First-principles data

r²SCAN+rVV10 predicts that L12 Pt3Cu (No. 221) has a volume of 14.2 Å³/atom. derived from HSE06, and from the study of doping limits (r²SCAN, against HSE06's band edges) predicts that ZnIn2SnP4 (No. 121) has a span between the two doping limits of 0.89 eV. a hydrogen-like model (on r²SCAN's band mass) predicts that interstitial P in In3GaO6 (Ia-3) (remark: a hydrogen-like estimate) has a defect's donor level, below the conduction-band bottom of 0.02 eV and a defect's deepest level, from the nearer band edge of 0.21 eV. r²SCAN+rVV10 gives MnAsSe4 (No. 12) (remark: the magnetic order is undecided) a magnetic moment of 0.40 μB/atom. DFT-r2SCAN predicts that Hf2ZrC2 (R-3m) has a density of 10.31 g/cm³, an energy above competing phases of 42 meV/atom, a cohesive energy of 7.60 eV/atom and a states at Fermi level of 0.49 per eV per atom. r²SCAN+rVV10 gives a neutral Te vacancy in ZnBe2Te3 (Cc) (Te-rich) a formation energy of 3.53 eV. DFT-r2SCAN gives a (102) slab of YRhO3 (No. 62) a surface energy of 2.00 J/m2. HSE06+D3 gives Li2SrGeSe4 (I-42m) a computed least direct gap of 2.13 eV, a computed band gap with spin-orbit coupling of 2.12 eV, a density of 4.49 g/cm³ and an energy above competing phases of -44 meV/atom. r²SCAN+rVV10 gives Tl (No. 194) a shear modulus of 6 GPa and a Young's modulus of 18 GPa. In experiments on Tl (P63/mmc), the shear modulus is 2.7 GPa and the Young's modulus is 8.27 GPa. DFT-r2SCAN predicts that a (110) slab of Co2FeO4 (No. 74) (remark: may be polar) has a surface energy of 1.34 J/m2. r²SCAN+rVV10 gives a neutral vacant Se site in K2HfSe3 (No. 12) a change of the net moment by a vacancy of 0.00 μB. DFT-HSE06 gives ordered Ga0.2Al0.8Sb (No. 44) a computed band gap of 1.61 eV. In the lab, Ga0.2Al0.8Sb (alloy, F-43m) shows a band gap of 1.49 eV (300 K, cast ingot, p-type 8.6e17 to 2.8e18 cm-3, optical). DFT-r2SCAN gives SrYAgS3 (No. 12) a formation energy of -1.88 eV/atom. DFT-r2SCAN predicts that interstitial Be in scheelite-type YVO4 (I41/a) has a binding energy of one added Be atom of 0.94 eV, a volume that one added Be atom takes up of 3.2 Å³ and a change of the cell's net moment with one Be atom added of 2 μB. DFT-r2SCAN gives a (11-20) slab of Yb3Ge5 (No. 189) a surface energy of 0.97 J/m2. r²SCAN+rVV10 gives CuZnZrTe3 (C2/m) a shear modulus of 14 GPa and a Young's modulus of 36 GPa. r²SCAN+rVV10 gives the (011) surface of Na2ZnGeO4 (Pc) (remark: may be polar) a surface energy of 0.90 J/m2. DFT-PBEsol predicts that a (10-10) slab of WCo (No. 194) (spin-unpolarized) has a work function of 4.83 eV. DFT-HSE06 predicts that BiAuO2 (No. 194) has a computed band gap of 1.84 eV. r²SCAN+rVV10 predicts that antiperovskite Ca3BiN has an electrons' distance to the next band at their edge of 0.00 eV, a holes' least distance to the next band, among the states near their edge of 0.00 eV, a hole mass in the lightest direction of 0.27 mₑ, a hole mass in the heaviest direction of 0.27 mₑ, a distance from the holes' edge to the other spin's of 0.00 eV and a holes' distance to the next band at their edge of 0.00 eV. the study of a defect (r²SCAN+rVV10, against HSE06's band edges) predicts that Mg substituting for Te in BaTeS3 (No. 62) has a defect's formation energy in mid-gap, under the growth that favours it of 1.51 eV and a defect's formation energy in mid-gap on its cheapest site, under the growth that favours it of 1.51 eV. r²SCANh gives alpha-Ga4GeO8 (C2/m) a formation energy of -2.05 eV/atom. DFT-HSE06 gives CuNiV4O12 (No. 5) (remark: the magnetic order is undecided) a largest atomic moment of 1.71 μB, a magnetisation of 0.15 T and a lead of parallel spins over the best other order of 0.0 meV per magnetic atom. DFT-r2SCAN gives Mn4Co8Ga3Si (R-3m) a volume of 11.3 Å³/atom.